Calculated properties

When a free-standing (001) film of 6 cation layers cut from polar orthorhombic (Pca21) HfO2 (polar axis c, with 1 NH3 taken up on each face per 26 Å² cell, faces named by its polarization as cut) is calculated with HSE06 on r²SCAN+rVV10 geometries (remark: not checked against measurements; the film left that phase as it relaxed, and what it became depends on the search), the slab energy in excess of the bulk crystal and free NH3 at 0 K, divided by the total area of both surfaces is 0.874 J m-2 and the total energy referenced to the bulk monoclinic (P21/c) crystal and isolated NH3 molecules at T = 0 K is 310.8 meV per cation.
We ran r²SCAN+rVV10 on a free-standing (111) film of 5 cation layers cut from polar orthorhombic (Pca21) Hf0.5Zr0.5O2 (polar axis c, Hf and Zr in alternate planes, with 1 × (3 O replaced by 2 N) on each face per 45 Å² cell) (remark: not checked against measurements; includes the effect of the field from its faces' net charge) and found that its excess energy normalised to surface area, averaged over both sides, taking the crystal and free NH3 and H2O at 0 K as zero is 3.446 J m-2, its excess energy over the bulk monoclinic (P21/c) polymorph and free NH3 and H2O molecules at 0 K is 1015.0 meV per cation and its ΔE per 3 O → 2 N substitution (vs. bare film, NH3 in, H2O out, negative if favorable) is 5.054 eV.
We ran PBEsol on r²SCAN+rVV10 geometries on a free-standing (011) film of 8 cation layers cut from polar orthorhombic (Pca21) ZrO2 (polar axis c, at +3% biaxial strain, with 1 × (OH⁻ added on the positive face and H⁺ added on the negative face) per 40 Å² cell) (remark: not checked against measurements; includes the effect of the field from its faces' net charge) and found that its excess energy per surface area (mean of both faces, relative to the equally strained crystal and free H2O at 0 K) is 1.075 J/m² and its energy relative to the bulk monoclinic (P21/c) phase without strain and free H2O at 0 K is 458.4 meV per cation.